Task: estimate the DFT-r2SCAN result for V substituting for Cu at the unstable stacking fault for 1/6[11-2] slip on (111) in Cu [Fm-3m, No. 225].
Answer: net atomic charge of V from Bader analysis, site nearest the fault plane 1.01 e, nearest-neighbour distance of V at the site closest to the fault plane 2.509 Å, net atomic charge of V from Bader analysis, far from the fault 1.01 e, nearest-neighbor distance of V far from the fault 2.557 Å and relaxation volume far from the fault 3.8 Å^3

Task: estimate the PBEsol on r²SCAN geometries result for nickel diffusing by the vacancy mechanism in Mo2C [Pbcn, No. 60] (on Mo's site, paired with a vacancy of Mo, axes a < c < b) (remark: not checked against measurements).
Answer: binding energy of the solute–vacancy pair (positive values mean binding) 0.39 eV

Task: estimate the HSE06 on r²SCAN geometries result for an O atom (of a hydroxyl; neighbours Zn at 1.96 Å (which has 5 O), Zn at 2.10 Å (4 O), In at 2.25 Å (5 O); H at 0.978 Å; 0.98 Å from the defect) at interstitial H (charge -1; as a hydroxyl; nearest metals Zn at 2.4 Å, In at 2.6 Å, In at 2.6 Å, Zn at 2.8 Å and In at 3.2 Å) in amorphous InGaZnO4 (remark: such values missed their lab check; a learned potential made the glass; it may ionize in a larger cell; metals trap two of the electrons, and in HSE06 such forms are almost never as stable as charge +1; includes a lasting rearrangement of the glass).
Answer: ¹⁷O quadrupolar coupling constant C_Q -5.46 MHz and ηQ 0.33

Q: What does harmonic transition-state theory on rev-vdW-DF2 give for cyclo[CH2CH2CH2CH2CHCH]* + * → cyclo[CH2CH2CH2CHCHCH]* + H* over Ru(10-11) (remark: this method missed its lab check on barriers)?
A: The log10 kf(200 °C) in s⁻¹ is 11.9, the log10 kf(300 °C) in s⁻¹ is 12.0, the log10 kf(400 °C) in s⁻¹ is 12.2, the log10 of the reverse reaction rate per site in s⁻¹ at unit coverages and 300 °C is 6.4 and the log10 of the reactive sticking coefficient at 300 °C is 0.0.